Compound, Symmetry, Functional, Result
TiNiCuIn, F-43m, r²SCAN, volume 14.4 Å³ per atom
PbSnS3, C2/m, r2SCAN+rVV10, net magnetic moment 0.00 μB per atom